First-principles data

(11-20)-oriented rhombohedral ordered In0.8Al0.2P0.4As0.6 surface (space group No. 160), 8.5 Å film by PET-OMat-S (machine-learned potential) -> γ_surf 0.47 J m⁻²
(0 0 1)-oriented monoclinic nickel tungstate surface, 9.7 Å film by PET-OMat-S (machine-learned potential) -> γ_surf 1.33 J m⁻²
HfPtGe2 (space group Pmn21), (100) surface, 7.6 Å film by GGA-PBE (remark: doubtful: it includes the strain energy of another functional's geometry) -> γ_surf 1.30 J m⁻²
(0 1 0)-oriented orthorhombic AsGa3N2 surface (space group No. 36), 8.9 Å film by PET-OMat-S (machine-learned potential) -> γ_surf 0.85 J m⁻²
(0 1 0)-oriented marcasite-type osmium diphosphide surface, 11.8 Å film by r2SCAN meta-GGA -> γ_surf 2.01 J m⁻²
ScCo2Si2 (space group I4/mmm), (100) surface, 7.5 Å film by SevenNet-0 (machine-learned potential) -> γ_surf 1.88 J m⁻²
B3NP2 (space group Imm2), (100) surface, 7.5 Å film by r2SCAN meta-GGA -> γ_surf 1.21 J m⁻²
ZrVP (space group Pnma), (001) surface, 3.9 Å film by DFT-LDA (remark: doubtful: it includes the strain energy of another functional's geometry) -> γ_surf 2.76 J m⁻²
hexagonal niobium cobalt germanide (NbCo6Ge6) (space group No. 191), (10-11) surface, 11.2 Å film by r2SCAN meta-GGA (remark: doubtful: it includes the strain energy of another functional's geometry) -> γ_surf 1.69 J m⁻²
tetragonal LaAlGe (lanthanum aluminum germanide) (space group No. 109), (1 1 0) surface, 4.5 Å film by GGA-PBE (remark: doubtful: it includes the strain energy of another functional's geometry) -> γ_surf 0.94 J m⁻²
Si2CGe (space group R3m), (11-20) surface, 3.4 Å film by GGA-PBE -> γ_surf 0.43 J m⁻²
(0 1 0)-oriented monoclinic Al3Ga2NP4 surface (space group No. 8), 7.4 Å film by GGA-PBEsol -> γ_surf 0.88 J m⁻²
monoclinic MgGeO3 (magnesium metagermanate) (space group No. 12), (0 0 1) surface, 17.2 Å film by rigid-ion Morse (force field) -> γ_surf 1.34 J m⁻²
wurtzite ZnSe (space group P63mc), (11-20) surface, 11.9 Å film by GGA-PBEsol -> γ_surf 0.37 J m⁻²; vs measured: ZnSe (F-43m): surface energy 0.6 J/m² ((110) face, fracture energy, fracture experiments)
orthorhombic NiSb2 (nickel diantimonide) (space group No. 58), (0 0 1) surface, 11.7 Å film by GGA-PBE -> γ_surf 0.84 J m⁻²
LiAg3 (space group I4/mmm), (100) surface, 6.0 Å film by GGA-PBEsol -> γ_surf 0.99 J m⁻²
(0 1 0)-oriented orthorhombic intermetallic CoNiCu surface (space group No. 44), 3.5 Å film by EAM (force field) -> γ_surf 1.86 J m⁻²
hcp Cu (space group P63/mmc), (0001) surface, 10.3 Å film by DFT-LDA (remark: doubtful: it includes the strain energy of another functional's geometry) -> γ_surf 2.00 J m⁻²; vs measured: Cu (Fm-3m): mean surface energy 1.67 J/m²
(0 1 0)-oriented orthorhombic intermetallic ZrNbZn2 surface (space group No. 38), 4.7 Å film by MACE-MPA-0 (machine-learned potential) -> γ_surf 1.52 J m⁻²
(1 0 0)-oriented D0a MoNi3 surface, 6.4 Å film by GGA-PBE -> γ_surf 2.24 J m⁻²
trigonal SiC (silicon carbide) (space group No. 156), (11-20) surface, 7.7 Å film by GGA-PBE -> γ_surf 2.58 J m⁻²; vs measured: SiC (phase not stated): mean surface energy 2.8 J/m² (ceramic)
trigonal indium gallium aluminum arsenide (InGaAlAs3) (space group No. 156), (11-20) surface, 6.1 Å film by DFT-LDA -> γ_surf 0.78 J m⁻²
rock-salt ScN (space group Fm-3m), (001) surface, 11.2 Å film by revPBE (remark: doubtful: it includes the strain energy of another functional's geometry) -> γ_surf 0.99 J m⁻²
(0 0 1)-oriented scheelite-type lead tungstate surface, 6.1 Å film by GGA-PBEsol (remark: doubtful: it includes the strain energy of another functional's geometry) -> γ_surf 0.32 J m⁻²
hexagonal hafnium iron germanide (HfFeGe) (space group No. 189), (10-10) surface, 11.2 Å film by CHGNet 0.3.0 (machine-learned potential) -> γ_surf 1.39 J m⁻²
(0 1 0)-oriented monoclinic Ge3SSeTe surface (space group No. 8), 5.9 Å film by PET-OMAD-S (machine-learned potential) -> γ_surf 0.49 J m⁻²
In2GaAsSb2 (space group Imm2), (010) surface, 19.9 Å film by DFT-LDA (remark: doubtful: it includes the strain energy of another functional's geometry) -> γ_surf 0.55 J m⁻²
(11-20)-oriented w-boron nitride surface, 8.9 Å film by PET-OMat-S (machine-learned potential) -> γ_surf 2.27 J m⁻²
LiSbSe2 (space group Cm), (010) surface, 11.2 Å film by GGA-PBEsol (remark: doubtful: it includes the strain energy of another functional's geometry) -> γ_surf 0.22 J m⁻²
rhombohedral ScAlO3 (scandium aluminate) (space group No. 148), (11-20) surface, 5.1 Å film by GGA-PBE -> γ_surf 1.38 J m⁻²
(1 0 0)-oriented orthorhombic GeSiTi surface (space group No. 43), 4.9 Å film by DFT-LDA -> γ_surf 1.53 J m⁻²
(0 0 1)-oriented monoclinic ordered Ge0.5Si0.5O2 surface (space group No. 14), 4.7 Å film by PBE+D3(BJ) (remark: doubtful: it includes the strain energy of another functional's geometry) -> γ_surf 1.60 J m⁻²